At the PET-OMat-S (machine-learned potential) level, a N atom occupying a C lattice site (N_{C}) in Nb2InC MAX phase (1 out of 8) shows a ΔE_sub of -0.66 eV.
At the PBEsol level, F substituting for O in MgZnO2 (P-4m2) (1 in 16) (remark: doubtful: it includes the strain energy of another functional's geometry) shows a ΔE_sub of 0.28 eV.
At the PBE+D3(BJ) level, a Si atom occupying a N lattice site (Si_{N}) (site 2 of 2) in B3N2P (No. 155) (1 out of 12) shows a ΔE_sub of 2.75 eV.
At the PBE level, a Pb atom occupying an Al lattice site (Pb_{Al}) in wurtzite AlN (-1.5% biaxial strain in the (0001) plane, 1/18 doping) shows a ΔE_sub of 7.11 eV.
According to PBE, a Ga atom occupying a Ge lattice site (Ga_{Ge}) in TiVSiGe (No. 6) (biaxially strained by -0.8% in the ordered crystal's own (010) plane, 1 out of 6) (remark: doubtful: it includes the strain energy of another functional's geometry) has a ΔE_sub of -0.10 eV.
At the LDA level, Pb substituting for In in zinc-blende InP (F-43m) (1 in 27) (remark: doubtful: it includes the strain energy of another functional's geometry) shows a ΔE_sub of 1.45 eV.
At the PBE level, Bi substituting for Mo (site 2 of 2) in MoN (P63/mmc) (1 in 16) shows a ΔE_sub of 5.18 eV.
According to r2SCAN, an Al atom occupying a Ga lattice site (Al_{Ga}) (6-fold site) in ordered In0.5Ga0.5Sb (No. 8) (1 out of 8) has a ΔE_sub of 0.06 eV.